crystal  symmetry  case  theory  remark  result
LaSnO  P4/nmm  -  MS2  -  ΔEf -2.35 eV per atom
Ti2WPt  Fm-3m  on the lattice of Ti2WCu  DFT-HSE06  -  calculated E_gap 0.00 eV
monoclinic FeB2O4  C2/c  -  MS-B86bl  not the ground state  ΔEf -1.90 eV per atom
Ti2TaGe2Si4  C222  -  revTPSS  -  ΔEf -0.63 eV per atom
TaMo2Ga  P4/mmm  -  DFT-PBEsol  -  ρ(300 K) 26.8 μΩ·cm
rhombohedral Ba3La4O9  R3  -  DFT-r2SCAN  -  mass density 5.830 g/cm3; average nearest-neighbour interatomic distance 2.406 angstrom; a-axis length 6.365 angstrom; unit-cell parameter c 27.07 angstrom; average nearest-neighbor distance around La (CN = 6) 2.458 angstrom
orthorhombic Tl2O2ClI  Pmm2  +3.6% biaxial (001) strain at constant perpendicular cell length  r2SCAN+D3(BJ)  -  E(ε) − E(0) 22.62 meV atom⁻¹; mean biaxial stress (tension positive) 3.987 GPa
hexagonal SrPtCu4  P-6m2  -  DFT-HSE06  -  cell volume per atom 16.8 Å^3/atom